## CoIrO4 (Cmmm)
r2SCAN+U results
average volume per atom: 10 Å³ per atom

## ScPd5Sn (P4/mmm)
r2SCAN results
plasma energy ħω_p: 4.13 eV
Fermi-surface rms average of v_F: 7.32 ×10⁵ m/s
bulk resistivity × electron mean free path: 22.1 ×10⁻¹⁶ Ω m²
lowest Drude plasma frequency: 4.12 eV
ħω_p (max): 4.17 eV
ρ × λ (best axis): 21.4 ×10⁻¹⁶ Ω m²

## TaCrSi4 (C2/m)
r2SCAN results
electronic DOS at the Fermi energy: 0.31 per eV per atom

## TiNbO4 (Cm)
r2SCAN+U results
Bader partial charge averaged over Ti sites: 2.29 e
Bader partial charge averaged over Nb sites: 2.66 e
Bader partial charge averaged over O sites: -1.24 e

## Y2(CO3)3 (yttrium carbonate) (I2_13)
r2SCAN shifted to the HSE06 gap results
long-wavelength limit of the optical refractive index n_∞: 1.63
high-frequency dielectric constant: 2.64
index of refraction at 589 nm: 1.64
Abbe number: 58
direct absorption onset at α = 1 μm⁻¹: 7.79 eV
calculated E_onset − E_g: 0.06 eV

## CsInBiH (P3m1)
r2SCAN+rVV10 results
formation energy relative to the convex hull: 0.0 meV atom⁻¹
E_coh per atom: 2.44 eV atom⁻¹
density ρ: 5.84 g/cc
formation energy with SOC: -0.354 eV atom⁻¹

## BaPt3GeSb (Cmcm)
r2SCAN results
Fermi-level density of states g(E_F) in the presence of SOC: 0.37 per eV per atom

## Mg2SiSe4 (I-42m)
r2SCAN+rVV10 results
elastic constant C11: 51.4 GPa
elastic constant C12: 20.3 GPa
elastic constant C13: 30.0 GPa
elastic constant C33: 37.9 GPa
elastic constant C44: 21.9 GPa
elastic constant C66: 13.3 GPa